With HSE06, we obtain for the nickel interstitial in GaP a nearest-neighbour Ni–P distance, charge state +1 of 2.25 Å.
With a collision-limit estimate on r2SCAN-D4//PBE0-D3(BJ) with Lindemann falloff, we obtain for the gas-phase reaction Al(CH3CH(CH2)CH3)2F → Al(CH3CH(CH2)CH3)F + CH3CH(CH2)CH3 (remark: not checked against measurements) a log10 of the upper limit to the rate constant in s⁻¹ at 300 °C in 100 Pa of N2 of -7.0.
With ωB97M(2) with measured sublimation enthalpies, we obtain for the reaction 5 Al(C2H5)3(g) + TaF5(g) → Ta(s) + 5 Al(C2H5)2F(g) + 5/2 C2H4(g) + 5/2 C2H6(g) (remark: the same calculation in ωB97M-V missed its lab check) a heat of reaction at 298 K (ΔH) of -1.55 eV.
With r2SCAN ΔSCF on r2SCAN+rVV10 geometries, we obtain for a C atom (bonded to 3 H and N; C-N 1.44 Å; one of 8 alike) of gaseous tris(dimethylamido)aluminium dimer ([Al(NMe2)3]2) (isolated molecule) (remark: its lab check passed, but lacked some of these elements) a C 1s binding energy (referenced to the vacuum level, calibrated to one measured line) of 290.79 eV, a C 1s chemical shift referenced to the carbon atom bonded to 4 H in the free CH4 molecule of -0.05 eV, a C 1s initial-state shift vs. C bound to 4 H in CH4(g) of 0.82 eV and a final-state contribution to the C 1s core-level shift relative to C bonded to 4 H in gas-phase CH4 of -0.87 eV.